Ru/Au(111) (single adatom) / transition-state theory on PBEsol with r²SCAN+rVV10's prefactor (remark: the same calculation in r2SCAN+rVV10 missed its lab check on barriers) / rate per path of hopping in the easiest direction (25 °C): 5.2e+10 s⁻¹ / rate per path of hopping in the easiest direction (100 °C): 1.1e+11 s⁻¹
reaction Ni(CO)* → Ni* + CO* on Ni-terminated δ-Ni2Si(100) (axes b < a < c) / harmonic transition-state theory on RPBE//rev-vdW-DF2 / log10 of the forward rate constant in s⁻¹ (200 °C): 7.1 / log10 of the forward rate constant in s⁻¹ (300 °C): 8.1 / log10 of the forward rate constant in s⁻¹ (400 °C): 8.7 / log10 of the backward rate constant in s⁻¹ (300 °C, per site at unit coverages): 8.3
gas-phase ion-pair formation e⁻ + Zr(SiMe3)Cl3 → ZrCl3⁻ + SiMe3⁺ + e⁻ / ωB97M-V//ωB97X-D3(BJ) (remark: not checked against measurements; a ground state's spin is unsure) / thermochemical threshold energy at 0 K: 7.06 eV
gas-phase reaction Y(NHMe)3 → YH(NHMe)2 + HN=CH2 / ωB97M(2)//PBE0-D3(BJ) (remark: not checked against measurements; the saddle lies below the separated products) / activation enthalpy at 298 K (one step): 116.7 kJ/mol
RhCl(CO)2(ads) → Rh(CO)2(ads) + Cl(ads) on the Rh(111) surface / harmonic transition-state theory on r²SCAN+rVV10//rev-vdW-DF2 (remark: the same calculation in rev-vdW-DF2 missed its lab check on barriers; the slab's lower magnetic state isn't used) / log10 of the forward rate constant in s⁻¹ (200 °C): 9.9 / log10 of the forward rate constant in s⁻¹ (300 °C): 10.3 / log10 of the forward rate constant in s⁻¹ (400 °C): 10.7 / log10 of the backward rate constant in s⁻¹ (300 °C, per site at unit coverages): 8.2 / log10 of the reaction probability per collision from the gas (300 °C): 0.0
InGaZnO4 (P2/m), Ir on Ga's site, with its cations ordered, net spin 0 μB at charge +2 and 1 μB at charge +1 / hybrid DFT (HSE06) (remark: from an extrapolated curve; such barriers missed their lab check, and real ones can be far lower) / classical capture barrier from the configuration-coordinate curves (electron capture at charge +2): 0.03 eV
bare W(110), ordered monolayer of the thiol C7H8S (R-SH → RS* + ½ H2, R = benzyl), 4.72 molecules per nm², 2 per cell / BEEF-vdW on rev-vdW-DF2 geometries (remark: this kind of calculation missed its lab check; such changes were mostly too negative) / change in work function on coating: -1.49 eV
a-InGaZnO (In:Ga:Zn = 4:2:3), O atom (bonded to 1 In, 1 Ga and 2 Zn; 3.80 Å from the defect) at interstitial H (charge +1; as a hydroxyl; nearest metals Ga at 2.5 Å, In at 2.5 Å, In at 2.6 Å, Ga at 2.7 Å and In at 2.8 Å) / HSE06 on r²SCAN geometries (remark: such values missed their lab check; a learned potential made the glass) / quadrupole coupling C_Q of ¹⁷O: -2.75 MHz
Si–N bond cleavage in Si(CH3)2(NH2)-NHSiH3 (a cluster model of SiCN) by HF in aqueous solution, with 3 extra explicit water molecules and 1 M etchant, via an associative route / ωB97M-V/C-PCM//B3LYP-D4 (remark: this method missed its lab check) / Gibbs energy of the reactant complex relative to the separated reactants (25 °C): 0.8 kJ/mol / Gibbs energy of the first transition state relative to the separated reactants (Si-F forms, 25 °C): 26.5 kJ/mol / Gibbs energy of the first intermediate relative to the separated reactants (adduct, 25 °C): -18.9 kJ/mol / Gibbs energy of the second intermediate relative to the separated reactants (adduct, 25 °C): 44.7 kJ/mol / Gibbs energy of the third transition state relative to the separated reactants (Si-N breaks and H transfer, 25 °C): 37.6 kJ/mol / Gibbs energy of the product complex relative to the separated reactants (25 °C): -53.2 kJ/mol
CH2NCHC* → CHNCHC* + H* on Co/Si-terminated CoSi(100) / harmonic transition-state theory on optB88-vdW//rev-vdW-DF2 (remark: the same calculation in rev-vdW-DF2 missed its lab check on barriers) / log10 of the forward rate constant in s⁻¹ (200 °C): 6.3 / log10 of the forward rate constant in s⁻¹ (300 °C): 7.5 / log10 of the forward rate constant in s⁻¹ (400 °C): 8.4 / log10 of the backward rate constant in s⁻¹ (300 °C, per site at unit coverages): 8.6
PtSiY (Pnma), r2SCAN-relaxed structure, b < a < c / HSE06 + Boltzmann transport with a constant mean free path (remark: not checked against measurements) / transverse orbital magnetoresistance Δρ/ρ (averaged over three axes, with field times mean free path at 100 T nm): 2.5 % / transverse orbital magnetoresistance Δρ/ρ (averaged over three axes, with field times mean free path at 1000 T nm): 51 % / longitudinal orbital magnetoresistance Δρ/ρ (averaged over three axes, with field times mean free path at 100 T nm): 1.6 % / longitudinal orbital magnetoresistance Δρ/ρ (averaged over three axes, with field times mean free path at 1000 T nm): 26 %
Cl-loss channel forming InBr⁻ in DEA to gaseous InClBr / CCSD(T)//ωB97X-D3(BJ) (remark: not checked against measurements) / thermochemical threshold energy at 0 K: 1.29 eV
CH3NC(CH3)NCHO(ads) → CH3NC(CH3)NCO(ads) + H(ads) on the Cu(111) surface / optB88-vdW//rev-vdW-DF2 (remark: the same calculation in rev-vdW-DF2 missed its lab check) / activation barrier from the adsorbed reactant: 1.35 eV
gaseous TaCl4(NC4H8), name: tetrachloro(pyrrolidino)tantalum / r²SCAN-D4//ωB97X-D3(BJ) (remark: not checked against measurements; an electronic state is unsure) / vertical electron affinity: 1.46 eV
monoclinic HfO2 (P21/c), Li on Hf's site, charge -2, spin 1/2, about C1 symmetry, nucleus: O with 3 Hf at 2.04 to 2.18 Å, 2.73 Å from the atom with the most spin / PBEsol on HSE06 geometries (remark: this charge is never the stable one) / isotropic ¹⁷O hyperfine coupling a: -7.06 MHz / axial ¹⁷O hyperfine coupling b (A∥ = a + 2b): -10.3 MHz / quadrupole coupling eQVzz/h of ¹⁷O: 1.09 MHz / net spin on the atom (in its Voronoi cell): 0.064 electrons
wet-etch step in which aqueous HF2⁻ breaks the Sn-O bond of the SnO2 cluster model Sn(OH)3-OSn(OH)3, no further explicit waters, etchant at 1 mol/L, a path on which the metal first binds the new group / ωB97M-V/C-PCM//B3LYP-D4 (remark: this method missed its lab check; includes the metal's uptake of water; the metal may hold too few waters; with so few waters the separated reactants lie too high, so the etchant seems too reactive; forms with a further bridge, which can be much lower, were left out) / Gibbs energy of the reactant complex relative to the separated reactants (25 °C): -16.8 kJ/mol / Gibbs energy of the first transition state relative to the separated reactants (Sn-F forms and H transfer, 25 °C): -14.6 kJ/mol / Gibbs energy of the intermediate relative to the separated reactants (with the bond whole and a new group other than water on the metal, 25 °C): -69.3 kJ/mol / Gibbs energy of the second transition state relative to the separated reactants (Sn-O breaks and H transfer, 25 °C): 10.4 kJ/mol / Gibbs energy of the product complex relative to the separated reactants (25 °C): -83.5 kJ/mol
Ir(111), with a quarter layer of O in fcc hollows (2×2), Ti atom (bonded to 4 Cl, and to O of the surface) of intact adsorbed TiCl4, coverage 0.98 per nm² / PBEsol ΔSCF on r²SCAN+rVV10 geometries (remark: its lab check passed, but had no case like this; its calibration, in a metal, may not carry over; less sure for a transition metal in a compound) / core-level Ti 2p3/2 binding energy (from the Fermi level, calibrated to one measured line): 455.58 eV
I-loss channel forming GaHI⁻ in DEA to gaseous GaHI2 / PBE0-D3(BJ)//ωB97X-D3(BJ) (remark: not checked against measurements) / thermochemical threshold energy at 0 K: 0.93 eV
single Sr atom on freestanding monolayer h-BN with a divacancy / HSE06+rVV10 on r²SCAN+rVV10 geometries (remark: not checked against measurements; leaving the opening costs more) / barrier to pass through the sheet from where it lands: 3.72 eV
a-InGaZnO (In:Ga:Zn = 2:1:2), Ga atom (bonded to 4 O at 1.81 to 1.95 Å), melt-quench model no. 4, without defects / LAK on r²SCAN geometries (remark: such values missed their lab check; a learned potential made the glass) / quadrupole coupling C_Q of ⁷¹Ga: 21.5 MHz
aqueous-phase deprotonation step [TaF4(OH)(H2O)] → [TaF4(OH)2]⁻ + H⁺ / PBE0-D3(BJ)/SMD//B3LYP-D4 with 12 explicit outer waters (remark: the same calculation in ωB97M-V/SMD missed its lab check; the method's mean absolute error on like measurements is 2.2 log units) / pKa at 25 °C: 1.3
elemental silver, substitutional Sn / DFT (PBEsol) (remark: this method missed its lab check) / relaxation volume: 6.1 Å³ / slope of the formation energy with tensile biaxial strain in the (111) plane: -51 meV/% / slope of the formation energy with tensile strain under uniaxial stress along [100]: -7 meV/%
clean (110) surface of molybdenum, Al atom (bonded to O and 2 C, and to 2 Mo of the surface) of intact adsorbed AlMe2(OiPr), coverage = 0.89/nm2 / r²SCAN+rVV10 (remark: at best metastable, as a reacted form is lower) / bond length Al-O: 1.89 Å / shortest bond length Al-C: 1.97 Å / longest bond length Al-C: 2.08 Å / shortest bond length Al-Mo (to the surface): 2.66 Å / longest bond length Al-Mo (to the surface): 2.84 Å / height above the adsorbate-free surface's top heavy atom: 2.3 Å
gas-phase reaction CHCCHCCF2 → CHCCHCCF + F / CCSD(T)//PBE0-D3(BJ) (remark: not checked against measurements) / reaction enthalpy at 298 K: 453.9 kJ/mol
bare cobalt(0001), reaction HfI4 → HfI3* + I*, 0.84 nm² surface unit cell / r²SCAN+rVV10 (remark: not checked against measurements) / reaction energy (from the separated reactants to the adsorbed products, with the surface annealed): -4.23 eV
bixbyite indium sesquioxide, Se replacing O, neutral point defects, number density 1·10²⁰ cm⁻³ / PBEsol (partly with r²SCAN force constants) + T-matrix and Boltzmann transport (remark: the same calculation in r2SCAN missed its lab check) / lattice thermal conductivity at 200 K: 15.5 W/(m K) / lattice thermal conductivity at 400 K: 7.72 W/(m K) / lattice thermal conductivity at 600 K: 5.41 W/(m K)
a-In-Zn-O (cation ratio In:Zn = 5:1), O atom (bonded to 3 In at 2.06 to 2.24 Å), melt-quench model no. 1, without defects / DFT (r2SCAN) (remark: such values missed their lab check; a learned potential made the glass) / quadrupole coupling C_Q of ¹⁷O: 5.37 MHz / field-gradient asymmetry η: 0.58
an adlayer of MeCp on Al/Sc-terminated Al3Sc(111), 1.16 nm² cell / RPBE//rev-vdW-DF2 (remark: not checked against measurements; the surface itself rearranges) / mean formation energy per adsorbate (3.4 per nm², against CH4(g) and H2(g)): 7.43 eV
AlMe2Cl adsorbed on 4H-SiC(0001), with one OH on each top Si atom, 1.02 intact molecules per nm² / RPBE-D3//r²SCAN+rVV10 (remark: not checked against measurements; an idealized termination) / adsorption energy (against half a free [AlMe2Cl]2 molecule): -0.18 eV
SiH3(NiPr2) adsorbed on the clean MgO(100) surface, 0.71 intact molecules per nm² / HSE06-D3//r²SCAN+rVV10 (remark: not checked against measurements) / adsorption energy (negative if bound): -1.50 eV
O vacancy with added S near the amorphous Al2O3/amorphous InGaZnO4 interface, a-InGaZnO4 side of interface 1, d = 6.4 Å / hybrid DFT (HSE06) (remark: one site in one model; its depth differs with its charge; this method missed its lab check) / isotropic S-33 hyperfine coupling of the atom with the most spin (charge state +3): 3.3 MHz
bulk InAs (F-43m) in which 3.12% of the indium sites are occupied by carbon (impurity density 5.6×10²⁰ cm⁻³), periodically repeated neutral impurity, at the pure host's r2SCAN+rVV10 lattice constants, SOC not included / HSE06 on r²SCAN geometries (remark: not checked against measurements) / theoretical band gap of the undoped host: 0.385 eV